With r2SCAN fit to orders, we obtain for orthorhombic MnAs8Te [Cmc21] (transition: Néel) a T_N^MF (total-energy mapping) of 1097 K, a Curie-Weiss temperature from energy mapping of -2129 K, a magnon bandwidth W from a fit to the energies of magnetic configurations of 143 meV and a spin-wave speed c from a spin model fitted to the energies of magnetic orderings of 47.9 km/s.